Relaxed structures from a DFT study of interstitial O near the interface of SiO2 on Si3N4

They can include metastable forms and reference structures, such as a clean host or a free molecule. Learned potentials proposed many of the starting structures, and made any amorphous part.

A periodic cell (H11N81O76Si97, charge +1, net moment 1 μB), relaxed in r2SCAN:
265
Lattice="11.3 0 0 0 11.3 0 0.0291 0.0511 25.4063" pbc="T T T"
O 8.396 9.078 0.005
O 8.571 6.339 0.107
O 6.18 10.127 0.079
Si 6.866 8.656 0.202
N 10.638 7.984 0.321
Si 3.199 9.708 0.302
O 10.597 10.692 0.276
N 1.691 6.441 0.362
Si 9.665 2.269 0.695
O 5.034 5.904 0.772
N 4.155 8.328 0.821
N 1.659 9.236 0.882
O 11.125 2.938 1
Si 6.158 4.762 1.042
Si 1.192 1.999 1.064
Si 9.674 6.866 1.145
N 3.747 11.135 1.094
N 8.332 3.106 1.297
Si 3.528 3.812 1.305
O 10.498 5.407 1.262
Si 5.486 10.913 1.269
N 6.295 1.013 1.617
O 2.578 2.555 1.69
N 5.128 3.479 1.694
N 9.291 0.872 1.818
N 6.619 7.975 1.792
Si 10.655 11.143 1.873
Si 1.706 6.174 2.006
Si 7.799 1.59 2.068
N 0.735 0.856 2.226
N 0.15 5.262 2.18
N 2.828 4.955 2.366
N 7.145 5.275 2.391
Si 5.024 8.411 2.362
Si 1.302 9.19 2.575
Si 5.544 2.135 2.723
Si 8.066 3.889 2.811
N 9.131 7.16 2.805
N 10.978 9.763 2.824
N 5.201 10.045 2.79
Si 7.359 6.927 2.924
H 10.247 9.071 2.944
Si 3.753 11.004 2.888
N 1.471 7.527 3.087
N 7.096 2.54 3.409
H 3.731 6.768 3.452
N 2.394 10.142 3.521
N 4.323 1.252 3.626
Si 11.044 4.449 3.687
N 4.412 7.472 3.687
N 9.518 3.774 3.781
Si 0.774 1.604 3.86
N 0.977 3.331 3.85
Si 2.467 4.191 3.867
H 9.786 1.834 4.09
N 10.509 1.223 4.439
Si 9.652 6.72 4.435
N 11.164 5.977 4.591
N 6.835 7.387 4.56
N 2.42 5.617 4.745
Si 1.377 6.89 4.75
N 2.016 1.074 4.935
N 3.508 3.492 5.019
N 8.438 5.551 5.011
Si 3.572 1.822 5.128
Si 1.928 10.653 5.125
H 7.456 2.406 5.201
Si 5.26 7.198 5.165
Si 8.994 4.029 5.489
N 0.351 10.355 5.671
Si 10.305 0.257 5.775
N 9.305 7.749 5.791
Si 7.81 6.832 5.885
N 8.08 2.686 5.968
Si 3.338 4.96 5.986
N 4.893 5.648 6.014
N 1.871 7.66 6.226
N 3.104 10.089 6.255
N 8.936 10.64 6.261
H 5.58 10.632 6.419
H 10.556 5.289 6.571
N 5.093 8.242 6.568
N 4.211 1.488 6.698
N 10.05 4.431 6.739
Si 3.384 8.48 6.823
Si 9.325 9.045 6.874
Si 4.314 11.085 6.985
N 10.755 0.814 7.299
N 2.307 5.139 7.385
Si 5.824 5.236 7.427
N 7.048 6.511 7.367
Si 0.38 10.603 7.383
Si 7.481 2.446 7.561
N 6.077 3.506 7.645
N 7.735 9.11 7.733
Si 1.845 6.756 7.768
Si 8.011 10.853 7.755
N 6.823 0.827 7.921
Si 6.368 8.09 7.863
N 10.779 9.242 7.939
N 1.652 0.185 8.142
Si 4.686 2.518 8.099
N 0.575 3.145 8.224
Si 10.241 3.784 8.282
N 3.187 7.651 8.34
Si 0.544 1.474 8.395
N 8.946 2.67 8.503
Si 1.958 4.027 8.635
N 4.237 10.805 8.708
N 4.941 5.513 8.846
N 3.267 3.047 8.881
N 0.584 6.91 8.947
Si 5.685 0.34 9.247
N 8.913 11.124 9.191
Si 0.242 8.572 9.308
Si 2.608 10.938 9.442
Si 4.329 6.98 9.454
N 5.653 8.106 9.468
Si 9.426 1.428 9.594
N 10.222 4.82 9.639
H 5.308 4.947 9.605
N 5.114 1.831 9.713
N 1.696 9.519 9.864
N 11.112 1.26 9.961
N 1.713 4.793 10.17
H 9.396 4.76 10.218
Si 0.253 5.707 10.232
N 6.498 10.611 10.289
Si 3.582 2.268 10.429
N 2.429 0.964 10.673
Si 8.08 11.142 10.682
Si 5.884 9.112 10.85
N 10.902 8.659 10.893
N 8.451 1.549 10.977
N 3.873 6.471 11.037
H 8.796 7.019 11.064
Si 0.66 0.848 11.377
Si 2.935 4.998 11.358
Si 1.173 9.194 11.47
N 3.683 3.457 11.713
Si 9.973 7.52 11.787
N 11.173 6.232 11.857
O 7.053 8.725 11.942
N 4.473 9.168 11.898
N 8.722 10.735 12.243
Si 3.769 7.631 12.316
N 0.947 10.662 12.275
N 2.04 7.995 12.395
Si 9.092 1.155 12.496
N 10.794 1.591 12.589
O 2.24 5.396 12.783
O 5.61 4.745 12.935
Si 1.162 6.597 12.947
Si 7.439 9.934 13.01
N 6.094 11.068 13.018
Si 4.538 3.538 13.263
N 9.623 8.15 13.34
Si 4.613 10.253 13.302
H 10.2 8.962 13.541
O 3.266 11.141 13.499
O 5.419 2.245 13.596
O 8.052 1.63 13.672
N 4.653 7.058 13.755
Si 1.709 10.751 13.798
Si 6.009 5.966 13.923
O 7.46 6.752 13.907
Si 6.516 1.145 13.954
Si 0.12 1.894 14.131
O 1.195 3.092 14.18
O 0.851 6.872 14.524
Si 8.412 7.947 14.535
O 0.921 0.57 14.622
O 3.606 3.751 14.617
O 1.542 9.422 14.668
N 7.565 9.447 14.656
N 4.841 9.563 14.889
O 10.252 2.194 15.185
Si 4.516 7.935 15.243
O 6.181 5.169 15.336
Si 2.244 3.31 15.414
O 6.393 0.536 15.468
Si 1.538 8.022 15.461
Si 6.278 10.198 15.637
O 3.056 7.634 15.852
O 9.106 7.797 15.983
O 2.413 1.894 16.24
O 5.657 7.438 16.313
O 1.525 4.388 16.446
Si 6.328 6 16.714
Si 10.219 2.024 16.786
O 10.501 5.822 16.814
O 0.793 8.258 16.865
O 8.719 1.609 17.149
Si 9.296 6.806 17.241
O 0.055 0.986 17.256
O 7.823 6.107 17.337
O 6.139 9.988 17.25
Si 1.662 0.925 17.361
Si 0.205 4.692 17.387
O 10.571 3.395 17.529
O 1.941 10.603 17.464
O 5.435 5.207 17.76
Si 1.161 9.296 18.068
O 4.634 2.858 18.357
Si 7.939 1.858 18.532
O 7.229 3.315 18.58
Si 5.809 10.826 18.605
O 4.353 0.22 18.725
O 6.818 0.752 18.703
O 2.22 1.607 18.727
Si 5.753 3.971 18.733
O 9.656 7.524 18.668
O 11.025 9.759 18.671
O 0.57 5.131 18.888
Si 3.79 1.694 19.108
O 1.997 8.453 19.197
Si 9.946 8.889 19.512
O 9.015 1.605 19.706
O 8.523 9.608 19.751
O 5.996 9.912 19.939
O 3.691 6.545 20.11
O 5.675 4.674 20.187
Si 2.407 7.492 20.449
Si 0.68 5 20.49
O 3.891 2.158 20.656
O 1.77 3.828 20.73
Si 7.345 9.902 20.837
O 1.218 6.476 20.942
Si 4.714 5.665 21.026
O 10.6 8.825 21.015
Si 8.954 1.067 21.227
O 10.601 4.573 21.291
O 7.678 0.069 21.491
O 10.264 0.167 21.543
Si 3.081 3.274 21.493
O 2.834 8.447 21.705
O 5.551 6.716 21.901
O 3.908 4.597 21.956
O 7.226 8.767 21.996
O 8.915 2.461 22.069
Si 10.829 10.052 22.075
O 1.106 10.295 22.38
Si 10.005 3.601 22.477
O 2.625 2.475 22.801
Si 6.685 7.443 22.769
Si 2.158 9.205 22.949
O 11.233 2.71 23.027
O 7.868 6.35 22.994
O 10.055 9.598 23.428
Si 1.374 2.941 23.673
O 9.336 4.424 23.73
O 1.413 4.624 23.758
O 1.24 8.143 23.784
O 3.634 6.564 24.044
O 3.197 9.804 24.061
Si 8.165 5.404 24.276
N 6.123 7.777 24.367
Si 2.503 5.505 24.578
H 9.588 1.864 24.721
O 1.502 1.884 24.905
O 6.877 4.656 24.951
Si 9.941 9.442 25.014
Si 4.717 7.158 25.131
O 3.337 4.25 25.184
Si 1.017 7.995 25.368

A periodic cell (H11N81O76Si97, charge +1, net moment 1 μB), relaxed in r2SCAN:
265
Lattice="11.3 0 0 0 11.3 0 0.0291 0.0511 25.4063" pbc="T T T"
O 6.198 10.148 0.07
N 10.567 7.747 0.187
Si 6.826 8.647 0.202
Si 3.185 9.691 0.323
O 10.639 10.513 0.331
O 8.989 5.771 0.401
Si 9.618 2.263 0.601
O 4.953 5.9 0.74
O 11.084 2.954 0.798
N 4.196 8.358 0.782
N 1.685 7.74 0.86
Si 1.171 2.07 1.002
Si 6.113 4.809 1.058
N 3.689 11.142 1.071
N 8.304 3.108 1.239
N 1.78 9.054 1.197
Si 5.454 10.949 1.225
Si 3.441 4 1.288
Si 9.934 6.625 1.393
N 6.218 1.083 1.541
N 9.244 0.864 1.734
O 2.5 2.721 1.667
N 5.031 3.58 1.725
N 6.608 7.98 1.798
Si 10.632 11.18 1.854
Si 7.751 1.61 2.003
N 11.249 5.689 2.005
Si 1.485 6.484 2.123
N 0.686 0.948 2.187
N 2.663 5.209 2.247
N 7.098 5.302 2.4
Si 5.026 8.439 2.359
Si 5.491 2.204 2.68
Si 8.041 3.911 2.754
N 5.18 10.092 2.75
Si 7.363 6.946 2.944
N 9.121 7.146 2.876
Si 1.265 9.295 2.87
N 10.941 9.861 2.896
Si 3.748 11.07 2.892
H 10.221 9.156 3.028
N 7.07 2.561 3.347
Si 10.994 4.69 3.428
N 1.395 7.693 3.38
H 3.614 6.926 3.497
N 4.291 1.311 3.598
N 2.39 10.316 3.606
N 0.896 3.507 3.682
N 9.501 3.903 3.681
N 4.388 7.541 3.688
Si 0.716 1.773 3.819
Si 2.389 4.361 3.779
H 9.714 1.873 4.064
N 10.477 1.331 4.439
Si 9.635 6.743 4.526
N 6.806 7.416 4.568
N 11.13 6.002 4.673
N 2.403 5.729 4.752
N 1.948 1.248 4.937
N 3.466 3.6 4.892
Si 1.289 6.937 4.91
Si 3.534 1.939 5.082
N 8.412 5.577 5.083
H 7.405 2.468 5.192
Si 5.227 7.258 5.171
Si 1.909 10.83 5.197
Si 9.025 4.046 5.428
N 0.336 10.452 5.681
Si 10.284 0.351 5.781
N 9.253 7.805 5.828
N 8.07 2.722 5.929
Si 7.771 6.869 5.91
Si 3.318 5.012 5.951
N 4.87 5.704 6.024
N 1.828 7.726 6.339
N 3.077 10.174 6.281
N 8.927 10.705 6.263
H 10.823 5.028 6.377
H 5.56 10.722 6.362
N 10.147 4.324 6.648
N 5.059 8.313 6.572
N 4.185 1.586 6.655
Si 3.354 8.555 6.871
Si 9.287 9.103 6.891
Si 4.309 11.175 6.958
N 10.729 0.88 7.318
N 2.309 5.171 7.38
Si 5.804 5.289 7.433
N 7.009 6.578 7.391
Si 0.333 10.656 7.401
Si 7.479 2.503 7.534
N 6.076 3.561 7.627
N 7.697 9.186 7.736
Si 7.99 10.921 7.749
Si 1.868 6.786 7.825
N 6.801 0.886 7.904
Si 6.338 8.157 7.869
N 10.748 9.289 7.951
N 1.625 0.223 8.147
Si 4.689 2.575 8.091
Si 10.249 3.81 8.241
N 0.587 3.179 8.252
Si 0.534 1.517 8.417
N 3.209 7.685 8.385
N 8.927 2.726 8.5
Si 1.967 4.062 8.637
N 4.232 10.874 8.682
N 3.27 3.081 8.887
N 4.938 5.537 8.867
N 0.592 6.948 8.973
Si 5.679 0.39 9.242
N 8.885 11.19 9.189
Si 0.234 8.608 9.307
Si 2.601 10.977 9.431
Si 4.344 7.005 9.484
N 5.651 8.149 9.483
Si 9.408 1.488 9.603
N 10.225 4.856 9.597
H 5.314 4.962 9.614
N 5.122 1.884 9.71
N 1.694 9.555 9.858
N 11.097 1.293 9.978
H 9.369 4.846 10.133
N 1.723 4.829 10.171
Si 0.252 5.729 10.226
N 6.478 10.661 10.3
Si 3.583 2.296 10.428
N 2.429 0.99 10.67
Si 8.064 11.191 10.685
N 10.907 8.688 10.897
Si 5.884 9.15 10.859
N 8.444 1.594 10.998
H 8.805 7.045 11.044
N 3.892 6.48 11.062
Si 0.659 0.864 11.383
Si 2.942 5.012 11.368
Si 1.185 9.21 11.465
N 3.682 3.466 11.724
Si 9.981 7.538 11.774
N 11.171 6.244 11.851
O 7.067 8.745 11.928
N 4.481 9.178 11.922
N 8.726 10.759 12.233
Si 3.778 7.638 12.333
N 0.965 10.674 12.277
N 2.044 8.004 12.397
Si 9.096 1.174 12.506
N 10.797 1.596 12.605
O 2.238 5.401 12.79
O 5.616 4.734 12.937
Si 1.16 6.603 12.942
Si 7.465 9.935 13.008
N 6.111 11.059 13.046
Si 4.547 3.526 13.27
N 9.634 8.156 13.329
Si 4.626 10.248 13.331
H 10.203 8.972 13.533
O 3.27 11.121 13.542
O 5.434 2.234 13.602
O 8.068 1.629 13.702
N 4.666 7.052 13.765
Si 1.707 10.73 13.811
Si 6.02 5.956 13.919
O 7.471 6.741 13.893
Si 6.531 1.139 13.978
Si 0.134 1.875 14.144
O 1.245 3.039 14.177
O 0.849 6.856 14.522
Si 8.435 7.923 14.526
O 0.898 0.531 14.638
O 3.628 3.721 14.64
O 1.523 9.403 14.686
N 7.604 9.43 14.65
N 4.871 9.545 14.911
O 10.296 2.204 15.222
O 6.198 5.152 15.329
Si 4.532 7.918 15.257
Si 2.276 3.237 15.428
O 6.415 0.517 15.49
Si 1.54 7.995 15.465
Si 6.326 10.172 15.627
O 3.064 7.624 15.849
O 9.141 7.719 15.964
O 2.447 1.802 16.231
O 5.652 7.399 16.337
O 1.534 4.287 16.475
Si 6.335 5.963 16.717
Si 10.264 1.944 16.811
O 10.505 5.71 16.823
O 0.812 8.175 16.888
O 8.769 1.477 17.136
Si 9.317 6.727 17.225
O 6.255 9.905 17.232
O 0.098 0.893 17.258
O 7.831 6.063 17.337
Si 1.705 0.82 17.355
Si 0.219 4.598 17.419
O 1.979 10.494 17.489
O 10.6 3.291 17.61
O 5.457 5.149 17.764
Si 1.231 9.173 18.108
O 4.683 2.756 18.232
Si 7.965 1.761 18.497
O 7.271 3.225 18.483
O 4.4 0.096 18.617
Si 5.865 10.719 18.577
O 6.835 0.674 18.719
O 2.289 1.5 18.712
Si 5.79 3.863 18.666
O 9.692 7.434 18.653
O 11.116 9.637 18.758
O 0.602 5.068 18.91
Si 3.877 1.581 19.012
O 2.098 8.281 19.197
Si 9.978 8.775 19.526
O 9.021 1.511 19.688
O 8.552 9.503 19.738
O 6.019 9.794 19.909
O 5.734 4.485 20.158
O 3.861 6.438 20.272
O 4.083 2.031 20.549
Si 0.81 4.841 20.492
Si 2.529 7.361 20.481
O 1.944 3.682 20.592
Si 7.36 9.764 20.819
O 1.37 6.308 20.984
Si 4.853 5.441 21.107
O 10.574 8.681 21.054
Si 8.936 0.946 21.194
O 10.75 4.38 21.317
Si 3.177 3.038 21.425
O 10.245 0.044 21.492
O 7.671 11.238 21.477
O 2.894 8.398 21.702
O 8.919 2.336 22.041
O 4.031 4.331 21.997
O 5.797 6.347 22.048
O 7.238 8.6 21.954
Si 10.805 9.95 22.064
O 1.089 10.241 22.309
O 2.619 1.998 22.542
Si 10.059 3.418 22.465
Si 6.806 7.313 22.858
Si 2.101 9.131 22.886
O 11.23 2.443 23.023
O 1.722 4.201 23.244
O 8.118 6.456 23.315
O 10.063 9.549 23.447
Si 1.456 2.576 23.479
O 1.087 8.027 23.528
O 9.36 4.261 23.685
O 3.506 6.529 24.058
O 3.009 9.707 24.113
Si 2.511 5.215 24.213
Si 8.338 5.285 24.429
N 6.079 7.757 24.357
H 9.474 1.789 24.659
O 1.611 1.785 24.883
O 1.155 5.789 24.933
Si 0.754 7.333 24.901
O 6.892 4.738 24.988
Si 9.935 9.297 25.023
O 3.346 4.187 25.106
Si 4.656 7.143 25.093
O 8.403 9.024 25.381

A periodic cell (H11N81O76Si97, charge +1, net moment 1 μB), relaxed in r2SCAN:
265
Lattice="11.3 0 0 0 11.3 0 0.0291 0.0511 25.4063" pbc="T T T"
Si 0.992 8.136 0.017
O 6.288 10.15 0.114
Si 6.802 8.607 0.192
Si 3.214 9.791 0.306
O 10.428 10.596 0.308
O 9.04 5.878 0.375
N 10.672 7.936 0.436
N 1.907 6.797 0.481
Si 9.64 2.254 0.626
O 11.112 2.93 0.796
O 4.936 5.929 0.792
N 4.173 8.401 0.801
N 1.658 9.423 0.921
Si 1.171 1.996 0.981
Si 6.096 4.832 1.072
N 3.798 11.194 1.09
N 8.325 3.115 1.237
Si 3.479 3.865 1.253
Si 5.523 10.934 1.267
Si 10.033 6.645 1.391
N 6.276 1.065 1.598
O 2.534 2.59 1.611
N 5.078 3.544 1.726
N 9.281 0.908 1.845
N 6.621 7.975 1.813
Si 10.62 11.143 1.854
Si 7.782 1.624 2.038
N 11.262 5.591 2.002
Si 1.573 6.251 2.038
N 0.667 0.921 2.197
N 2.736 5.012 2.289
N 7.111 5.302 2.411
Si 5.026 8.438 2.358
Si 1.314 9.28 2.616
Si 5.527 2.192 2.705
Si 8.053 3.915 2.728
N 5.22 10.075 2.792
Si 7.405 6.938 2.916
N 9.157 7.099 2.917
N 10.977 9.826 2.875
Si 3.783 11.059 2.883
H 10.278 9.096 2.964
N 1.5 7.637 3.141
N 7.1 2.584 3.375
Si 11.013 4.673 3.427
H 3.701 6.852 3.478
N 2.408 10.251 3.53
N 4.323 1.301 3.628
N 0.896 3.474 3.719
N 9.497 3.928 3.682
N 4.442 7.503 3.695
H 9.706 1.545 3.841
Si 0.716 1.742 3.806
Si 2.414 4.28 3.806
N 10.474 1.366 4.47
Si 9.702 6.77 4.549
N 6.879 7.273 4.597
N 2.443 5.705 4.708
N 11.194 6.032 4.657
Si 1.376 6.967 4.752
N 1.956 1.196 4.908
N 3.454 3.559 4.964
Si 3.534 1.897 5.096
Si 1.912 10.767 5.111
H 7.407 2.424 5.186
Si 5.266 7.198 5.17
N 8.553 5.545 5.278
Si 9.062 3.921 5.382
N 0.347 10.429 5.674
Si 10.303 0.334 5.769
N 8.058 2.682 5.94
Si 3.318 5.007 5.945
N 9.283 7.815 5.86
N 4.879 5.68 6.037
Si 7.827 6.868 5.987
N 1.878 7.732 6.23
N 3.092 10.174 6.243
H 10.929 4.926 6.273
N 8.934 10.711 6.267
H 5.569 10.703 6.412
N 5.099 8.295 6.542
N 10.22 4.265 6.59
N 4.186 1.565 6.675
Si 3.382 8.555 6.799
Si 9.316 9.125 6.911
Si 4.301 11.164 6.968
N 10.754 0.888 7.295
N 2.287 5.192 7.357
N 7.016 6.575 7.434
Si 0.376 10.669 7.378
Si 7.464 2.501 7.544
Si 5.8 5.286 7.455
N 6.071 3.561 7.643
Si 1.855 6.822 7.748
N 7.715 9.189 7.751
Si 7.995 10.929 7.751
N 6.804 0.891 7.918
Si 6.345 8.166 7.876
N 10.773 9.321 7.955
Si 4.673 2.571 8.088
N 1.643 0.243 8.152
N 0.568 3.207 8.236
Si 10.238 3.834 8.247
N 3.203 7.708 8.324
Si 0.537 1.526 8.403
N 8.927 2.751 8.492
Si 1.966 4.098 8.624
N 4.229 10.869 8.694
N 3.252 3.095 8.876
N 4.91 5.552 8.869
N 0.605 6.982 8.936
Si 5.671 0.396 9.246
N 8.896 11.21 9.187
Si 0.253 8.635 9.305
Si 2.607 10.991 9.442
Si 4.315 7.032 9.461
N 5.632 8.167 9.476
Si 9.41 1.509 9.601
N 10.207 4.926 9.551
H 5.277 4.99 9.631
N 5.101 1.889 9.707
N 1.707 9.568 9.866
N 11.104 1.335 9.969
H 9.353 4.92 10.092
N 1.703 4.845 10.158
Si 0.253 5.776 10.198
N 6.483 10.67 10.294
Si 3.569 2.316 10.427
N 2.423 1.01 10.676
Si 8.066 11.207 10.682
N 10.908 8.709 10.887
Si 5.876 9.165 10.859
N 8.443 1.613 10.989
N 3.858 6.512 11.041
H 8.798 7.078 11.028
Si 0.655 0.891 11.387
Si 2.924 5.036 11.36
Si 1.181 9.233 11.47
N 3.666 3.493 11.715
N 11.165 6.272 11.828
Si 9.972 7.566 11.765
O 7.059 8.762 11.927
N 4.471 9.198 11.915
N 8.716 10.782 12.232
Si 3.766 7.66 12.328
N 0.951 10.698 12.276
N 2.034 8.028 12.402
Si 9.086 1.198 12.505
N 10.788 1.624 12.601
O 2.22 5.423 12.781
O 5.598 4.754 12.935
Si 1.146 6.627 12.94
Si 7.453 9.955 13.008
N 6.098 11.079 13.036
Si 4.527 3.548 13.271
N 9.621 8.174 13.321
Si 4.616 10.266 13.329
H 10.203 8.978 13.541
O 3.257 11.135 13.537
O 5.411 2.251 13.592
O 8.046 1.657 13.687
N 4.655 7.071 13.755
Si 1.693 10.752 13.814
Si 6.008 5.974 13.92
O 7.459 6.76 13.893
Si 6.513 1.16 13.97
Si 0.115 1.901 14.15
O 1.211 3.077 14.196
O 0.829 6.882 14.517
Si 8.424 7.942 14.527
O 0.89 0.561 14.632
O 3.604 3.74 14.634
N 7.591 9.451 14.649
O 1.497 9.426 14.687
N 4.861 9.563 14.905
O 10.262 2.203 15.218
O 6.182 5.169 15.328
Si 4.52 7.936 15.252
Si 2.254 3.267 15.441
O 6.402 0.537 15.48
Si 1.523 8.018 15.471
Si 6.311 10.193 15.633
O 3.05 7.642 15.833
O 9.136 7.746 15.96
O 2.42 1.829 16.237
O 5.639 7.414 16.329
O 1.531 4.326 16.488
Si 6.326 5.979 16.72
Si 10.239 1.971 16.815
O 10.5 5.745 16.825
O 0.809 8.196 16.898
O 8.741 1.53 17.156
Si 9.311 6.76 17.232
O 6.227 9.932 17.235
O 0.073 0.918 17.257
O 7.825 6.089 17.326
Si 1.679 0.846 17.366
Si 0.209 4.634 17.43
O 1.955 10.52 17.497
O 10.592 3.323 17.594
O 5.456 5.167 17.771
Si 1.204 9.202 18.125
O 4.663 2.772 18.228
Si 7.947 1.787 18.531
O 7.245 3.249 18.547
O 4.379 0.121 18.638
Si 5.845 10.742 18.591
O 6.817 0.694 18.719
O 2.265 1.529 18.718
Si 5.757 3.883 18.69
O 9.678 7.465 18.659
O 11.077 9.672 18.742
O 0.571 5.095 18.926
Si 3.853 1.609 19.022
O 2.051 8.32 19.234
Si 9.968 8.803 19.547
O 9.009 1.51 19.709
O 8.536 9.509 19.778
O 6.003 9.81 19.913
O 5.637 4.499 20.175
O 3.791 6.472 20.311
Si 0.758 4.877 20.516
Si 2.463 7.402 20.534
O 4.047 2.077 20.555
O 1.895 3.721 20.621
Si 7.333 9.78 20.846
O 1.301 6.344 21.011
Si 4.79 5.477 21.135
O 10.606 8.714 21.054
Si 8.912 0.957 21.225
O 10.699 4.399 21.325
Si 3.131 3.068 21.438
O 10.21 0.049 21.541
O 7.635 11.26 21.49
O 2.828 8.421 21.759
O 3.962 4.368 22.039
O 5.787 6.366 22.025
O 7.192 8.628 21.983
O 8.876 2.357 22.054
Si 10.818 9.964 22.098
O 1.095 10.303 22.333
O 2.578 2.026 22.547
Si 10.02 3.437 22.481
Si 6.765 7.327 22.876
O 11.186 2.446 23.017
Si 2.152 9.25 22.96
O 8.087 6.474 23.307
O 1.647 4.201 23.355
Si 1.405 2.567 23.496
O 10.076 9.507 23.461
O 9.34 4.275 23.711
O 1.199 8.267 23.833
O 3.634 6.449 23.953
O 3.196 9.867 24.061
Si 2.629 5.17 24.2
Si 8.351 5.338 24.443
N 6.021 7.752 24.371
H 9.469 1.743 24.704
O 1.559 1.696 24.855
O 6.914 4.791 25.03
Si 9.877 9.286 25.038
O 3.478 4.108 25.068
O 1.373 5.781 25.062
Si 4.593 7.144 25.112
O 8.372 8.839 25.264
